Computed values

Task: estimate the LDA result for SrPt3Ga4 in P4/mmm.
Answer: average volume per atom 18.4 Å^3/atom

Task: estimate the r2SCAN+SOC result for Ir2In2B in Immm.
Answer: average volume per atom 15.9 Å^3/atom

Q: What does rVV10 give for Hf2SnSSe5 in P3m1?
A: The average volume per atom is 25.8 Å^3/atom.

Q: What does PBEsol give for monoclinic Ba₄Au₂AsP in P2/m, no. 10?
A: The average volume per atom is 35.3 Å^3/atom.